DFT results

| crystal | space group | functional | remark | formation energy from the elements [eV/atom] |
|---|---|---|---|---|
| rhombohedral B3N2As | R32, rhombohedral | vdW-DF3-opt2 | doubtful: it includes the strain energy of another functional's geometry | -0.56 |